Within DFT (PBEsol), Zr2GeSi3 in C2 is found to have a calculated VBM–CBM gap of 0.00 eV. Within DFT (PBE), tetragonal Sr<sub>2</sub>TiRuO<sub>6</sub> in I4/m (-3.6% biaxial strain in (100), no Poisson relaxation) (remark: doubtful) is found to have a total magnetic moment per atom of 0.20 μB/atom.